| Formula | Space group | Case | expt. | Theory | Remark | Result |
|---|---|---|---|---|---|---|
| BiSbTe2Se | R3m, rhombohedral | two-dimensional (2D) nanosheet, 2L | - | LDA+SOC | doubtful | vacuum work function 5.63 eV |
| orthorhombic Fe2N | - | (001) surface plane, 7.1-Å-thick slab | - | DFT-PBE | - | E_surf 1.58 J/m² |
| TaNiSi | F-43m, cubic | (110) surface plane, 7.9-Å-thick slab | - | WC | doubtful | vacuum work function 4.63 eV |
| MoSi2 | Fmmm, orthorhombic | ε_biaxial = +0.75%, strain plane (110) | - | AM05 | - | average DOS within approximately ±0.4 eV of the Fermi level 0.136 states/eV per atom |
| TiSnSe4 | P3m1 | Ga substituting for Sn, 1 in 4 | - | rVV10 | - | lattice parameter along the a axis 3.736 Å; unit-cell edge length c 12.15 Å; average distance from the dopant site to its 6 nearest neighbors 2.645 Å; change in average atomic volume -2.924 % |
| ScInN2 | C2/m, monoclinic | (010) surface plane, 8.0-Å-thick slab | - | HSEsol | - | calculated energy band gap 0.58 eV |
| SnSi4 | C2/m, monoclinic | - | - | DFT-r2SCAN | - | mean atomic volume 22.7 A^3/atom |
| Mg4SeTe3 | P-4m2 | Cl substituting for Se, 1 in 4 | - | DFT-r2SCAN | - | substitution energy 1.49 eV |
| α-quartz SiO2 | - | (0001) surface plane, 18.4-Å-thick slab | SiO2 (quartz, P3121): mean surface energy 0.78 J/m² (powder) | Vashishta (force field) | - | E_surf 0.35 J/m² |
| ScAlIn2O6 | R3, rhombohedral | - | - | DFT-r2SCAN | doubtful: it includes the strain energy of another functional's geometry | formation energy from the elements -2.68 eV per atom |
| MgSnSTe | R3m, rhombohedral | S-site As (AsS), 1-in-13 replacement | - | PBE+D3(BJ) | doubtful: it includes the strain energy of another functional's geometry | substitution energy 1.37 eV |
| CuPt-ordered InGaP2 | - | (11-20) surface plane, 8.0-Å-thick slab | - | DFT-r2SCAN | - | E_vac − E_CBM 3.97 eV |
| InGaAl2Sb4 | Amm2 | - | - | DFT-PBEsol | - | calculated highest occupied to lowest unoccupied eigenvalue gap 0.117 eV |
| Al5P3Sb2 | Cm, monoclinic | - | - | DFT-r2SCAN | - | mean interatomic distance between aluminum and its 4 nearest neighbouring atoms 2.494 Å |
| beta-GaN | - | (110) surface plane, 8.0-Å-thick slab | GaN (P63mc): electron affinity 4.1 eV | DFT-PBE | - | E_vac − E_CBM 4.32 eV |
| TiSiC2 | Cm, monoclinic | - | - | DFT-r2SCAN | - | lattice parameter along the a axis 26.36 Å; b 3.200 Å; unit-cell edge length c 5.565 Å; lattice angle β of the conventional cell 94.12 degrees |